| Compound | Space group | Theory | Result |
|---|---|---|---|
| CuMg2IBr4 | P21/m | r2SCAN+rVV10 | VB1–VB2 splitting at the VBM 0.71 eV; smallest splitting between the lowest and next conduction bands near the conduction band minimum 0.80 eV; minimum splitting between the top two valence bands near the VBM 0.58 eV; in-plane m*h,min 0.37 mₑ; ratio of largest to smallest in-plane hole effective mass 135.4 |
| Ag2ZnTeI2 | P3m1 | r2SCAN+rVV10 | VB1–VB2 splitting at the VBM 0.00 eV; smallest splitting between the lowest and next conduction bands near the conduction band minimum 0.38 eV; minimum splitting between the top two valence bands near the VBM 0.00 eV; absolute CBM offset between spin channels 0.00 eV; splitting between the spin-up and spin-down valence band maxima 0.00 eV |
| LiCrSe2 | R-3m | r²SCAN | VB1–VB2 splitting at the VBM 0.00 eV; smallest splitting between the lowest and next conduction bands near the conduction band minimum 0.43 eV; minimum splitting between the top two valence bands near the VBM 0.00 eV |
| alpha-HfNI | - | r²SCAN | VB1–VB2 splitting at the VBM 0.25 eV; smallest splitting between the lowest and next conduction bands near the conduction band minimum 1.53 eV; minimum splitting between the top two valence bands near the VBM 0.20 eV; r²SCAN mean in-plane hole mass 0.32 mₑ |